DFT results

AgRhCuSi (F-43m) by PBEsol → V/N 13.3 Å³/atom
cubic Hf-Mn-Ir-Rh compound HfMnIrRh (F4̄3m, cubic) by PBEsol → elastic stiffness coefficient c12 188.8 GPa, elastic stiffness coefficient c44 109.8 GPa, largest atomic spin magnetic moment 3.879 μB, Poisson's ratio ν_H in the Hill approximation 0.356, longitudinal wave velocity of the polycrystalline aggregate 4.570 km s⁻¹, isotropic aggregate V_S 2.159 km s⁻¹
monoclinic strontium aluminum oxide (Sr₂Al₂O₅) (C2/m, monoclinic) by rigid-ion Morse (force field) → incompressibility 107 GPa
rhombohedral Al₂In₃As₃Sb₂ (R3m, rhombohedral) by PBEsol → elastic stiffness coefficient c44 23.38 GPa, Poisson's ratio ν_H in the Hill approximation 0.293, Vickers hardness H_V from an empirical formula 3.913 GPa, longitudinal wave velocity of the polycrystalline aggregate 4.188 km s⁻¹, isotropic aggregate V_S 2.266 km s⁻¹, elastic Debye temperature θ_D 246.4 K